First-principles data

When the reaction star-C4* → CCC* + C* on Si-terminated NbSi2(10-12) (star-C4: three bare carbon atoms around a fourth) is calculated with rev-vdW-DF2 (remark: the surface itself rearranges), the d(C–C) at the saddle point for the bond being cleaved is 1.94 Å, the rigid-slab imaginary frequency at the first-order saddle point, given as a positive number is 424 cm^-1, the net atomic Bader charges summed over the adsorbate in the transition state is -4.69 e and the change in forward activation energy on including zero-point energy is -0.07 eV.
When the reaction GeH4(g) + Cl* → GeH3* + HCl(g) (exchange with a surface group; the two bonds swap partners) at a surface Si atom on Cl-passivated Si(001)-(2×1) (surface cell area 2.36 nm²) is calculated with transition-state theory on ωB97M-V//r²SCAN+rVV10 (remark: not checked against measurements), the log10 of the number of barrier crossings per second per free site from the gas at 1 Torr, 400 °C is -10.6, the log10 of the number of barrier crossings per second per free site from the gas at 1 Torr, 600 °C is -7.4, the log10 of the number of barrier crossings per second per free site from the gas at 1 Torr, 800 °C is -5.4 and the log10 of the number of barrier crossings per second per free site from the gas at 1 Torr, 1000 °C is -3.9.